Q: What does HSE06 hybrid DFT give for MoCrK6O7F4 (No. 156)?
A: The theoretical smallest valence-to-conduction band separation at the same k-point is 4.65 eV.

Task: estimate the r2SCAN meta-GGA result for Co3Si (No. 194).
Answer: maximum on-site magnetic moment 1.43 μB, μ_0M_s 1.09 T, spin polarization ratio at the Fermi energy (absolute value) 28 % and energy of the lowest non-ferromagnetic order relative to the ferromagnetic state 15 meV per magnetic atom

Task: estimate the r2SCAN+U result for Mn4NCl5 (No. 15).
Answer: formation enthalpy -1.19 eV/atom

Q: What does r2SCAN meta-GGA give for SrSiB2O6 (No. 122)?
A: The volume per atom is 12.0 Å³/atom.

Task: estimate the r2SCAN meta-GGA result for FeBaN2 (No. 122).
Answer: net magnetic moment μ 0.00 μB per atom

Task: estimate the r2SCAN+U result for Mg4NCl5 (C2/c).
Answer: theoretical Eg 3.77 eV

Q: What does r2SCAN meta-GGA give for Fe2Ba3O5F2 (No. 139)?
A: The volume per atom is 15.4 Å³/atom.

Q: What does r2SCAN meta-GGA give for Be4Co3S7 (I-4m2)?
A: The density is 3.28 g/cm3, the energy relative to competing phases is 22 meV atom⁻¹ and the E_coh per atom is 4.47 eV/atom.

Task: estimate the r2SCAN meta-GGA result for Mn8Na2O9 (No. 119).
Answer: lattice mismatch strain on Ni(001) (best symmetry-preserving match) 0.6 %, minimum coincidence cell area A_min on Ni(001) (misfit ≤ 2%) 12 Å², misfit strain ε on Ni(001) (optimal simple match with symmetry preserved) 0.6 % and strain ε at the optimal simple lattice match with Ni(001) 0.6 %

Task: estimate the r2SCAN meta-GGA result for BaLi2Cl4 (No. 97).
Answer: volume per atom 25.1 Å³/atom

Q: What does r2SCAN+rVV10 give for YMnAsO (P4/nmm)?
A: The density is 5.75 g/cm3, the energy relative to competing phases is -71 meV atom⁻¹ and the E_coh per atom is 5.61 eV/atom.

Task: estimate the r2SCAN meta-GGA result for CsCl-type cobalt monosilicide (No. 221).
Answer: formation enthalpy -0.33 eV/atom
In the lab, CoSi (P213) shows a formation enthalpy of -100 kJ/mol (298 K).

Task: estimate the r2SCAN meta-GGA result for CaMgMn2Si2 (P4mm).
Answer: net magnetic moment μ 0.00 μB per atom

Task: estimate the r2SCAN meta-GGA result for MnNiSn (Cmcm).
Answer: theoretical Eg 0.00 eV

Q: What does r2SCAN meta-GGA give for CaRbAs (No. 129)?
A: The net magnetic moment μ is 0.00 μB per atom.

Q: What does HSE06 hybrid DFT give for lithium hafnate (Li2HfO3) (No. 15)?
A: The theoretical Eg is 6.02 eV.

Q: What does mBJ give for ZnYPO (No. 166)?
A: The theoretical offset of the smallest direct gap above Eg from the modified Becke–Johnson (mBJ) potential is 0.16 eV.

Task: estimate the r2SCAN meta-GGA result for ZnNiMn (No. 107).
Answer: maximum on-site magnetic moment 3.73 μB, μ_0M_s 1.32 T, spin polarization ratio at the Fermi energy (absolute value) 30 % and energy of the lowest non-ferromagnetic order relative to the ferromagnetic state 41 meV per magnetic atom

Task: estimate the HSE06 hybrid DFT result for tetragonal strontium hafnate (No. 140).
Answer: theoretical Eg 5.72 eV
In the lab, SrHfO3 (cubic perovskite, Pm-3m) shows a band gap of 6.1 eV.

Q: What does r2SCAN meta-GGA give for Ca9Sb2As4O2 (No. 87)?
A: The volume per atom is 25.3 Å³/atom.

Q: What does r2SCAN meta-GGA give for EuFe2As2 (I4/mmm)?
A: The lattice mismatch strain on Fe(001) (best symmetry-preserving match) is 3.1 %, the minimum coincidence cell area A_min on Fe(001) (misfit ≤ 2%) is 131 Å² and the strain ε at the optimal simple lattice match with Fe(001) is 3.1 %.

Q: What does r2SCAN+rVV10 give for Ca4LiSb3O (No. 140)?
A: The formation enthalpy is -1.58 eV/atom.

Task: estimate the r2SCAN meta-GGA result for tetragonal spinel zinc manganite.
Answer: net magnetic moment μ 0.00 μB per atom

Task: estimate the r2SCAN meta-GGA result for ZnTh(BO3)2 (I-42d).
Answer: formation enthalpy -2.84 eV/atom